Within ωB97X-D3(BJ), the gas-phase proton-transfer reaction SiF2I2 + HI → SiFI3 + HF is found to have a Si–I internuclear separation for the new bond in the first-listed product of 2.39 Å, a MBO of the newly formed Si–I bond in product 1 of 1.23, a charge on Si in the first product from Hirshfeld population analysis of 0.27 e, a new H–F bond length in the second product of 0.93 Å and a BO_Mayer(H–F) of the new bond in product 2 of 0.97. Within ωB97X-D3(BJ), the saddle point for the gas-phase SiH2ICH2CH3 + Zn(C2H5)2 → SiH2(CH2CH3)2 + Zn(C2H5)I ligand-exchange reaction (on the singlet potential energy surface) is found to have a length of the breaking Si–I bond of 2.64 Å, a Mayer bond order of the breaking Si–I bond of 0.73, a length of the breaking Zn–C bond of 2.09 Å, a Mayer bond order of the breaking Zn–C bond of 0.58, a distance between the Si and C atoms of the bond being made of 2.37 Å and a Mayer bond order (MBO) of the Si–C bond being formed of 0.47.